Calculated properties

We ran r2SCAN on sulfur trapped by the tantalum vacancy in Ta₂N (ditantalum nitride) (No. 162) (remark: not checked against measurements; the lowest interstitial has a host atom off its site, which may take a high barrier to reach; in the undisturbed crystal it would dissolve less, bind to vacancies more strongly and perhaps move faster) and found that its log₁₀(N_vac/N_host) for a trapped S fraction of 0.5 at T = 100 °C is -40.5, its log₁₀(N_vac/N_host) for a trapped S fraction of 0.5 at T = 400 °C is -22.8 and its log₁₀(N_vac/N_host) for a trapped S fraction of 0.5 at T = 800 °C is -14.6.